Computed values

compound & case & method & remark & result \\
\hline
reaction MeCpH* → (MeCp)* + H* on Si-terminated PtSi(011) (axes b < a < c) & MeCpH: 1-methylcyclopentadiene & rev-vdW-DF2 & - & C-H distance in the transition state (breaking bond) 1.48 Å; magnitude of the transition state's imaginary frequency (rigid slab) 996 cm-1; net Bader charge on the adsorbate in the transition state -0.55 e; zero-point correction to the forward barrier -0.19 eV \\
reaction RhCp(CO)2* + O* → Rh(cyclo[CCHCHCHCH])(CO)2* + OH* on Rh(111) & - & rev-vdW-DF2 & - & C-H distance in the transition state (breaking bond) 1.39 Å; H-O distance in the transition state (forming bond) 1.24 Å; magnitude of the transition state's imaginary frequency (rigid slab) 1411 cm-1; net Bader charge on the adsorbate in the transition state -0.94 e; zero-point correction to the forward barrier -0.23 eV \\
the reaction CHCHCHCHCHO* → CHCHCCHCHO* + H* on Ru(0001) & - & rev-vdW-DF2 & - & C-H distance in the transition state (breaking bond) 1.54 Å; magnitude of the transition state's imaginary frequency (rigid slab) 815 cm-1; net Bader charge on the adsorbate in the transition state -1.16 e; zero-point correction to the forward barrier -0.18 eV \\
CH$_3$CCHC(ads) → CH$_2$CCHC(ads) + H(ads) on NiSi(111) with mixed Ni/Si termination & - & rev-vdW-DF2 & - & C-H distance in the transition state (breaking bond) 1.55 Å; magnitude of the transition state's imaginary frequency (rigid slab) 1025 cm-1; net Bader charge on the adsorbate in the transition state -2.80 e; zero-point correction to the forward barrier -0.16 eV \\
the reaction CH3N(CH2)CH2C(CH2)O* → CH2N(CH2)CH2C(CH2)O* + H* on Cu(111) & - & rev-vdW-DF2 & - & C-H distance in the transition state (breaking bond) 1.80 Å; magnitude of the transition state's imaginary frequency (rigid slab) 657 cm-1; net Bader charge on the adsorbate in the transition state -0.65 e; zero-point correction to the forward barrier -0.19 eV \\
the reaction CH3N(CH)CH2* → CH3N(C)CH2* + H* on Mo(110) & - & rev-vdW-DF2 & - & C-H distance in the transition state (breaking bond) 1.66 Å; magnitude of the transition state's imaginary frequency (rigid slab) 838 cm-1; net Bader charge on the adsorbate in the transition state -1.18 e; zero-point correction to the forward barrier -0.12 eV \\
loss of one H atom from adsorbed CH$_4$ to the Ir(111) surface, leaving CH$_3$* and H*, at an iodine precoverage of 5.8 atoms per nm² & 1.03 nm² of surface per periodic cell & rev-vdW-DF2 & - & C-H distance in the transition state (breaking bond) 1.53 Å; magnitude of the transition state's imaginary frequency (rigid slab) 807 cm-1; net Bader charge on the adsorbate in the transition state 0.00 e; zero-point correction to the forward barrier -0.09 eV \\
the reaction N(CH3)2* → CH3NCH2* + H* on Si-terminated tetragonal MoSi2(112) precovered with 1.6 N(CH3)2 per nm² & 1.24 nm² cell & rev-vdW-DF2 & - & C-H distance in the transition state (breaking bond) 1.77 Å; magnitude of the transition state's imaginary frequency (rigid slab) 649 cm-1; net Bader charge on the adsorbate in the transition state -0.75 e; zero-point correction to the forward barrier -0.16 eV \\
N(CH$_3$)$_3$(a) → CH$_3$N(CH$_2$)CH$_3$(a) + H(a) on the Co(0001) facet & - & rev-vdW-DF2 & - & C-H distance in the transition state (breaking bond) 1.52 Å; magnitude of the transition state's imaginary frequency (rigid slab) 1009 cm-1; net Bader charge on the adsorbate in the transition state -0.15 e; zero-point correction to the forward barrier -0.17 eV \\
reaction Ti(CH3CH(CH2)CH3)F3* → Ti(CH3C(CH2)CH3)F3* + H* on Al-terminated γ-TiAl(110) & - & rev-vdW-DF2 & the barrier may be too low, as DFT didn't follow the whole path & C-H distance in the transition state (breaking bond) 1.47 Å; magnitude of the transition state's imaginary frequency (rigid slab) 469 cm-1; zero-point correction to the forward barrier -0.13 eV \\
CH$_3$NHCHCH$_2$(a) → CH$_3$NHCCH$_2$(a) + H(a) on the Ni(111) facet & - & rev-vdW-DF2 & - & C-H distance in the transition state (breaking bond) 1.70 Å; magnitude of the transition state's imaginary frequency (rigid slab) 818 cm-1; net Bader charge on the adsorbate in the transition state -0.23 e; zero-point correction to the forward barrier -0.17 eV \\
the reaction C2H6* → C2H5* + H* on Si-terminated ZrSi2(021) (axes c < a < b) & - & rev-vdW-DF2 & the barrier may be too low, as DFT didn't follow the whole path & C-H distance in the transition state (breaking bond) 1.75 Å; magnitude of the transition state's imaginary frequency (rigid slab) 303 cm-1; net Bader charge on the adsorbate in the transition state -0.79 e; zero-point correction to the forward barrier -0.14 eV \\
cleavage of hydrogen from surface-bound CH$_2$C, with CHC and H both staying adsorbed, on θ-CuAl$_2$(001) terminated by aluminum & - & rev-vdW-DF2 & - & C-H distance in the transition state (breaking bond) 1.79 Å; magnitude of the transition state's imaginary frequency (rigid slab) 662 cm-1; net Bader charge on the adsorbate in the transition state -2.51 e; zero-point correction to the forward barrier -0.19 eV \\
reaction Co(iPr-dad)* → Co(CH3CH(CH3)NCHCNCH(CH3)CH3)* + H* on Si-terminated CoSi2(111) & iPr-dad: 1,4-diisopropyl-1,4-diazabutadiene & rev-vdW-DF2 & the barrier may be too low, as DFT didn't follow the whole path & C-H distance in the transition state (breaking bond) 1.52 Å; magnitude of the transition state's imaginary frequency (rigid slab) 625 cm-1; net Bader charge on the adsorbate in the transition state -1.54 e; zero-point correction to the forward barrier -0.18 eV \\
CH$_2$CH* + O* → C$_2$H$_2$* + OH* on W(110) & - & rev-vdW-DF2 & a lower path, on which other bonds change too, may exist & C-H distance in the transition state (breaking bond) 1.49 Å; H-O distance in the transition state (forming bond) 1.23 Å; magnitude of the transition state's imaginary frequency (rigid slab) 1431 cm-1; net Bader charge on the adsorbate in the transition state -1.95 e; zero-point correction to the forward barrier -0.10 eV \\
elementary step CH$_3$CH$_2$CH$_2$CH* → CH$_3$CH$_2$CH$_2$C* + H* on the Ru/Si-terminated (110) surface of RuSi in the CsCl structure type & - & rev-vdW-DF2 & - & C-H distance in the transition state (breaking bond) 1.57 Å; magnitude of the transition state's imaginary frequency (rigid slab) 692 cm-1; net Bader charge on the adsorbate in the transition state -0.95 e; zero-point correction to the forward barrier -0.10 eV \\
CH$_3$CHCHC(ads) → CH$_2$CHCHC(ads) + H(ads) on NiAl(110) with mixed Al/Ni termination & - & rev-vdW-DF2 & - & C-H distance in the transition state (breaking bond) 1.63 Å; magnitude of the transition state's imaginary frequency (rigid slab) 731 cm-1; net Bader charge on the adsorbate in the transition state -1.52 e; zero-point correction to the forward barrier -0.19 eV \\
the reaction CH2N* → HCN* + H* on Si-terminated tetragonal WSi2(112) & - & rev-vdW-DF2 & the barrier may be too low, as DFT didn't follow the whole path & C-H distance in the transition state (breaking bond) 1.64 Å; magnitude of the transition state's imaginary frequency (rigid slab) 696 cm-1; net Bader charge on the adsorbate in the transition state -2.01 e; zero-point correction to the forward barrier -0.19 eV \\